Computed values

crystal & symmetry & case & theory & remark & EA [eV] & expt. \\
\hline
ZrSnS2Se2 & Pm, #6 & isolated sheet, layer count 2 & HSE & doubtful & 6.18 & - \\
ordered KCl0.6Br0.4 & R-3m, #166 & (11-20) surface plane, 4.5-Å-thick slab & GGA-PBEsol & - & 1.51 & - \\
CaF2 & - & thin (010)-oriented layer, thickness of about 7 Å, with substitution of the outermost F by Br & HSEsol & - & 1.96 & - \\
ordered In0.6Ga0.4P0.6As0.4 & Imm2, #44 & (010) surface plane, 4.1-Å-thick slab & GGA-PBEsol & - & 3.89 & - \\
ordered Sn0.5Ge0.5O2 & Cmmm, #65 & (010) surface plane, 9.8-Å-thick slab & PW91 & - & 6.21 & - \\
HgTiN2 & P3m1, #156 & (11-20) surface plane, 3.4-Å-thick slab & GGA-PBE & - & 2.84 & - \\
α-Ga2O3 & R-3c & (0001) surface, 6.7 Å film & AM05 & - & 3.95 & Ga2O3 (C2/m): electron affinity = 4 eV (approximate) \\
β-Ge3N4 & P63/m & (0001) surface, 7.7 Å film & GGA-PBE & - & 5.16 & - \\
ZrSe3 & P21/m, #11 & isolated sheet, layer count 2 & DFT-LDA & - & 5.13 & - \\
wurtzite InAs & P63mc & (11-20) surface, 6.5 Å film & GGA-PBE & - & 4.14 & InAs (cubic, F-43m): electron affinity = 4.9 eV \\
wurtzite MgTe & - & (11-20) surface plane, 6.8-Å-thick slab & HSE06@PBE & - & 2.81 & - \\
CdTeMoO6 & P-421m, #113 & isolated sheet, layer count 2 & PBE+D3(BJ) & - & 4.93 & - \\